Calculated properties

1. CZTS (100) (I-4) with a titanium diantimonide (101) (I4/mcm) overlayer: r2SCAN+rVV10 (remark: this method failed a lab check: work of separation) work of separation 1.15 J/m²
2. actinium oxide (0001) (P-3m1) with a cobalt (111) (Fm-3m) overlayer: r2SCAN+rVV10 (remark: this method failed a lab check: work of separation) work of separation 1.51 J/m²